First-principles data

## oxygen-vacancy–hydrogen complex near the interface of an amorphous La₂O₃ film on amorphous SiO₂, 6.1 Å into the amorphous La2O3 from interface 1
DFT-r2SCAN results
remark: one site in one model; includes a wider rearrangement of the stack; not checked against measurements
E_B, positive when bound, relative to interstitial H 5.5 Å deep in amorphous La₂O₃, E_F = E_CBM of amorphous La₂O₃: -1.24 eV